1. Janus SnSeS: r2SCAN+rVV10 Sn c-axis RMS displacement at 298 K 0.149 Å, root-mean-square displacement of tin perpendicular to the c axis at 298 K 0.085 Å, Se c-axis RMS displacement at 298 K 0.130 Å, root-mean-square displacement of selenium perpendicular to the c axis at 298 K 0.098 Å, S c-axis RMS displacement at 298 K 0.130 Å, root-mean-square displacement of sulfur perpendicular to the c axis at 298 K 0.100 Å
2. orthorhombic ZrAgF5 [Immm], conduction electrons: HSE06+SOC (S²σ/τ)_max at T = 300 K subject to abs(S) ≥ 100 μV/K 3.4 ×10¹⁰ W/(m K² s)
3. tetragonal AlGaMgSe4 [I-4], conduction electrons: HSE06+SOC (S²σ/τ)_max at T = 300 K subject to abs(S) ≥ 100 μV/K 1.9 ×10¹⁰ W/(m K² s), (S²σ/τ)_max at T = 600 K subject to abs(S) ≥ 100 μV/K 24 ×10¹⁰ W/(m K² s)
4. orthorhombic WMg2SrN4 [Pmn2_1], at T = 300 K: r²SCAN median group speed of heat-carrying modes in the direction of best heat conduction 3.0 km/s, median phonon scattering time for heat-carrying modes in the direction of best heat conduction 29 ps
5. tetragonal Al4BaSb2O12 [I4/m], at T = 600 K: r²SCAN 50% quantile of the κL-weighted phonon frequency distribution 71 cm⁻¹, 90% quantile of the κL-weighted phonon frequency distribution 297 cm⁻¹
6. trigonal ordered MgSe0.5S0.5 [P3m1]: r²SCAN linear thermal expansion coefficient αa at 300 K 6.8 10⁻⁶/K, thermal expansion coefficient along the b axis at 300 K 6.8 10⁻⁶/K, lattice thermal expansion coefficient (1/c)(dc/dT) at 300 K 3.4 10⁻⁶/K
7. tetragonal Sc3C4 [P4/mnc]: r²SCAN (remark: without LO-TO splitting) ω_max(Γ) 1721 cm⁻¹
8. hexagonal AlCa6N5 [P6_3/mcm]: r2SCAN+SOC (remark: The undoped crystal's own electrons and holes change the coefficient by 10 μV/K or more up to 10¹⁹ per cm³ at 900 K, and the second set's often at heavier doping and lower temperature too. Those values, of which some even have their sign reversed, hang on the gap, and on giving electrons and holes the same relaxation time. r2SCAN usually makes a gap too narrow. HSE06 gives these bands a gap of 1.50 eV) Sa (undoped, 600 K) -573 μV/K, Sa (undoped, 900 K) -434 μV/K, Seebeck coefficient along c at zero doping and T = 600 K -775 μV/K, Seebeck coefficient along c at zero doping and T = 900 K -545 μV/K
9. triclinic TiAg2BaSe3S [P1], free holes: r2SCAN+SOC (remark: The undoped crystal's own electrons and holes change the coefficient by 10 μV/K or more up to 10¹⁸ per cm³ at 900 K, and the second set's often at heavier doping and lower temperature too. Those values hang on the gap, and on giving electrons and holes the same relaxation time. r2SCAN usually makes a gap too narrow. HSE06 gives these bands a gap of 1.33 eV) 300 K Seebeck coefficient when doped to 1e+18 carriers per cubic centimeter 400 μV/K, 300 K Seebeck coefficient when doped to 1e+19 carriers per cubic centimeter 210 μV/K, 300 K Seebeck coefficient when doped to 1e+20 carriers per cubic centimeter 68 μV/K
10. tetragonal Ca5As3F [I4/mcm], free holes: r2SCAN+SOC 900 K Seebeck coefficient when doped to 1e+18 carriers per cubic centimeter 616 μV/K, 900 K Seebeck coefficient when doped to 1e+19 carriers per cubic centimeter 422 μV/K, 900 K Seebeck coefficient when doped to 1e+20 carriers per cubic centimeter 239 μV/K, 900 K Seebeck coefficient when doped to 1e+21 carriers per cubic centimeter 91 μV/K
11. hexagonal Au2Ba [P6/mmm]: r²SCAN plasma frequency ωp 4.2 eV, ⟨v_F²⟩^(1/2) 0.84 ×10⁶ m/s, density of states at the Fermi level for both spins 0.27 per eV per atom, λep 0.29, transport e-ph coupling strength (λtr) 0.29, median phonon energy weighted by α_tr²F(ω)/ω 5.5 meV
12. orthorhombic Mn2AcSr3O8 [Amm2], at T = 300 K: r2SCAN+U (remark: metallic, and in good metals electrons carry most of the heat; the lattice part leaves out scattering by electrons, so may be too high) lattice thermal conductivity 4.5 W/mK, lattice thermal conductivity without isotope scattering 4.5 W/mK, lattice thermal conductivity at a grain size of 100 nm 3.2 W/mK, phonon thermal diffusivity Dph 1.7 mm²/s, ρc_v 2.57 MJ/(m³ K), anharmonic phonon line width in % of frequency (heat-capacity-weighted average) 2.5
13. rhombohedral MgCa4Te5 [R-3m]: r2SCAN+rVV10 (remark: without LO-TO splitting) ω_max(Γ) 245 cm⁻¹
14. Ba2Zn2Sb2O [P63/mmc], at 600 K: r2SCAN+rVV10 lattice thermal conductivity 1.7 W/mK, lattice thermal conductivity without isotope scattering 1.7 W/mK, lattice thermal conductivity at a grain size of 100 nm 1.4 W/mK, phonon thermal diffusivity Dph 1.1 mm²/s, ρc_v 1.57 MJ/(m³ K), anharmonic phonon line width in % of frequency (heat-capacity-weighted average) 4.1
15. hexagonal La5Sb3Br [P6_3/mcm]: r²SCAN room-temperature resistivity 78.0 uOhm cm
16. orthorhombic CrCuGeS4 [Imma]: r²SCAN single-axis rms displacement u_rms (Cu, 0 K) 0.048 Å, single-axis rms displacement u_rms (Cr, 0 K) 0.040 Å, single-axis rms displacement u_rms (Ge, 0 K) 0.041 Å, single-axis rms displacement u_rms (S, 0 K) 0.047 Å
17. monoclinic VB2O4 [C2/c], at T = 300 K: r2SCAN+U median mean free path of heat-carrying phonons 86 nm, median group velocity of heat-carrying phonons 5.2 km/s, median phonon scattering time for heat-carrying modes 15 ps
18. 2H-WTe2, conduction electrons: PBEsol on HSE06 bands+SOC (remark: Along at least one direction, the mobility isn't converged) 300 K drift mobility 150 cm2/V·s, weighted carrier mobility at 300 K 310 cm2/V·s, diffusivity at 300 K 3.9 cm²/s, momentum scattering time (300 K) 40 fs, conductivity effective mass m*c at T = 300 K 0.46 m0, total density-of-states effective mass at 300 K 1.6 m0
19. trigonal NaLa(SO4)2·H2O [P3_121]: r²SCAN (remark: signs depend on the cell's orientation) nonlinear optical coefficient d11 -0.01 pm/V
20. Sr2CaAl2As4 [C2/m]: HSE06+SOC intrinsic carrier density at 600 K 2.4e+16 cm^-3, intrinsic carrier density at 900 K 6e+17 cm^-3
21. 2H-CrCuO2, at T = 300 K: r2SCAN+U grain-interior phonon thermal conductivity parallel to a at 100 nm grain size 26 W/mK, single-grain lattice thermal conductivity κl (b axis, 100 nm grain) 26 W/mK, c-axis lattice thermal conductivity of a single 100 nm grain 33 W/mK
22. SrMgBiF [P4/nmm], holes: HSE06+SOC 600 K Seebeck coefficient when doped to 1e+18 carriers per cubic centimeter 517 μV/K, 600 K Seebeck coefficient when doped to 1e+19 carriers per cubic centimeter 321 μV/K, 600 K Seebeck coefficient when doped to 1e+20 carriers per cubic centimeter 143 μV/K, 600 K Seebeck coefficient when doped to 1e+21 carriers per cubic centimeter 82 μV/K
23. orthorhombic ordered Ca3Sb0.5As1.5 [Cmc2_1]: r2SCAN+rVV10 (remark: has imaginary modes) minimum phonon frequency (negative if imaginary) -58 cm⁻¹, maximum phonon frequency 261 cm⁻¹, maximum ωLO(Γ) 260 cm⁻¹
24. SrCaFeNbO6 [F-43m]: r2SCAN+U (remark: has imaginary modes; without LO-TO splitting) ω_max(Γ) 868 cm⁻¹